Simulation summary

MgCu4Bi (F-43m, No. 216), Cd_Bi, 1 in 4
functional: HSE06
electronic DOS in a window of about ±0.4 eV centered on the Fermi energy: 0.177 states/eV per atom

ScPd2Ni (P4/mmm, No. 123)
functional: LDA
electronic DOS in a window of about ±0.4 eV centered on the Fermi energy: 0.932 states/eV per atom
highest spin magnetic moment among all atomic sites: 0.002 μ_B